DFT results

ZnSiAsP [I2_12_12_1], Li replacing Zn, in the growth regime where the defect forms most readily by r2SCAN with HSE06 band edges → defect formation energy at the valence band maximum (q = 0) 1.19 eV, defect formation energy at the valence band maximum (q = -1) 1.23 eV
double perovskite TaYSr2O6, Sr-on-Y antisite, in the growth regime where the defect forms most readily by r2SCAN with HSE06 band edges → defect formation energy at the valence band maximum (q = +1) 1.40 eV, defect formation energy at the valence band maximum (q = 0) 1.61 eV, defect formation energy at the valence band maximum (q = -1) 2.68 eV
zincblende MgSe [F-43m], Se self-interstitial, in the growth regime where the defect forms most readily by r2SCAN+rVV10 with HSE06 band edges → defect formation energy at the valence band maximum (q = +3) 1.37 eV, defect formation energy at the valence band maximum (q = +2) 0.70 eV, defect formation energy at the valence band maximum (q = +1) 0.86 eV, defect formation energy at the valence band maximum (q = 0) 1.54 eV, defect formation energy at the valence band maximum (q = -1) 5.51 eV, defect formation energy at the valence band maximum (q = -2) 8.47 eV
reidite (ZrSiO4) [I41/a], Al on Zr's site, in the growth that favours it most by r2SCAN with HSE06 band edges (remark: further charges may be stable) → defect formation energy at the valence band maximum (q = +1) 3.18 eV, defect formation energy at the valence band maximum (q = 0) 3.65 eV, defect formation energy at the valence band maximum (q = -1) 4.91 eV
CsOH [Pnma], H self-interstitial, in the growth regime where the defect forms most readily by r2SCAN with HSE06 band edges → defect formation energy at the valence band maximum (q = +1) -2.38 eV, defect formation energy at the valence band maximum (q = -1) 5.35 eV
CdS [P6_3mc], Cd self-interstitial, in the growth regime where the defect forms most readily by r2SCAN+rVV10 with HSE06 band edges (remark: further charges may be stable) → defect formation energy at the valence band maximum (q = +2) -1.39 eV, defect formation energy at the valence band maximum (q = +1) 0.37 eV, defect formation energy at the valence band maximum (q = 0) 2.36 eV
Mg4HgS5 [R3m], Mg on Hg's site, in the growth that favours it most by r2SCAN with HSE06 band edges (remark: Its formation energy is below zero at every Fermi level, so either the crystal takes up this defect in bulk, or a competing phase that would limit it isn't listed) → defect formation energy at the valence band maximum (q = +2) 0.60 eV, defect formation energy at the valence band maximum (q = +1) 0.39 eV, defect formation energy at the valence band maximum (q = 0) -0.15 eV, defect formation energy at the valence band maximum (q = -1) 2.73 eV
Zn2MgS3 [Imm2], Al replacing Mg, in the growth regime where the defect forms most readily by r2SCAN with HSE06 band edges → defect formation energy at the valence band maximum (q = +1) -2.31 eV, defect formation energy at the valence band maximum (q = 0) 1.33 eV, defect formation energy at the valence band maximum (q = -1) 5.00 eV
Ga4HgSb4Te [R3m], Te-on-Sb antisite, Wyckoff position 3a at (0, 0, 0.05), chemical potentials most favourable to the defect by r2SCAN+rVV10 with HSE06 band edges → defect formation energy at the valence band maximum (q = +1) 0.07 eV, defect formation energy at the valence band maximum (q = 0) 0.64 eV, defect formation energy at the valence band maximum (q = -1) 1.95 eV
Ag2CdGeS4 [Pmn21], Sr on Ag's site, in the growth that favours it most by r2SCAN with HSE06 band edges (remark: further charges may be stable) → defect formation energy at the valence band maximum (q = +1) 0.25 eV, defect formation energy at the valence band maximum (q = 0) 1.98 eV, defect formation energy at the valence band maximum (q = -1) 3.87 eV
Ba2MgB6O12 [R-3], Cr on Mg's site, in the growth that favours it most by r2SCAN with HSE06 band edges (remark: further charges may be stable) → defect formation energy at the valence band maximum (q = -3) 20.79 eV, defect formation energy at the valence band maximum (q = -4) 28.55 eV
CuPt-ordered Ga0.5Al0.5As [R3m], Mg replacing Ga, in the growth regime where the defect forms most readily by r2SCAN with HSE06 band edges → defect formation energy at the valence band maximum (q = 0) 1.23 eV, defect formation energy at the valence band maximum (q = -1) 1.27 eV
P2Te2O9 [Cc], Te-site vacancy, Wyckoff position 4a at (0.03, 0.47, 0.06), chemical potentials most favourable to the defect by r2SCAN with HSE06 band edges (remark: further charges may be stable) → defect formation energy at the valence band maximum (q = 0) 6.13 eV, defect formation energy at the valence band maximum (q = -1) 7.53 eV, defect formation energy at the valence band maximum (q = -2) 9.06 eV, defect formation energy at the valence band maximum (q = -4) 14.07 eV
Ca3Al2N4 [C2/c], Si on Al's site, in the growth that favours it most by r2SCAN with HSE06 band edges → defect formation energy at the valence band maximum (q = +1) -1.74 eV, defect formation energy at the valence band maximum (q = 0) 1.95 eV, defect formation energy at the valence band maximum (q = -1) 6.15 eV
sulvanite NbCu3Te4 [P-43m], W replacing Nb, in the growth regime where the defect forms most readily by r2SCAN+rVV10 with HSE06 band edges (remark: further charges may be stable) → defect formation energy at the valence band maximum (q = +1) -0.44 eV, defect formation energy at the valence band maximum (q = 0) 0.64 eV, defect formation energy at the valence band maximum (q = -1) 2.28 eV
beta-SnB4O7, Be replacing B, 4b (0.25 0.82 0.91), allowed μi giving the lowest defect E_form by r2SCAN with HSE06 band edges (remark: further charges may be stable) → defect formation energy at the valence band maximum (q = 0) 1.23 eV, defect formation energy at the valence band maximum (q = -1) 2.24 eV